formula; space group; method; result
LiMnS2; I41/amd; DFT-r2SCAN; "density 3.24 g/cm³; energy relative to competing phases 9 meV per atom; cohesive energy Ec 3.83 eV/atom; total density of states (TDOS) at EF 0.15 per eV per atom"
YbTiN2; R-3m; PBEsol, Reuss's bound at 300 K; BR (300 K, PBEsol) 211 GPa